| Formula | Symmetry | Case | Method | Remark | Result |
|---|---|---|---|---|---|
| SiO2-on-silicon system with (110) substrate orientation | - | Si atom (bonded to 4 O at 1.59 to 1.63 Å; 3.4 Å from the defect's centre; 2.5 Å into the amorphous SiO2 from the interface) at interstitial H (charge -1; 0.1 Å into the Si from the interface) in a stack | PBEsol ΔSCF on HSE06 geometries | atoms' shifts narrowly missed their lab check; one small model of the interface; the frozen core made Si's shifts 12% too large in test molecules; includes this model's interface dipole | Si 2p XPS chemical shift from the mean binding energy inside the defect-free silicon 2.51 eV; initial-state term of the Si 2p XPS chemical shift, measured from the mean peak position within the Si layer of the defect-free model 0.57 eV; core-hole relaxation contribution to the Si 2p photoelectron binding-energy shift, with zero at the mean line inside the defect-free silicon 1.94 eV |
| diamond cubic Si | Fd-3m | interstitial N next to interstitial N, charge 0, atom: Si with 2 N at 1.73 to 1.76 Å and 3 Si at 2.31 to 2.48 Å, 1.7 Å from the defect | PBEsol ΔSCF on r2SCAN geometries | such values missed their lab check; one k-point can split like atoms by about 0.3 eV; the frozen core may make Si's shifts 10 to 20% too large; r2SCAN's shift here is within 25% of that measured for like bonds | Si 2p core-level shift relative to the perfect crystal 0.79 eV |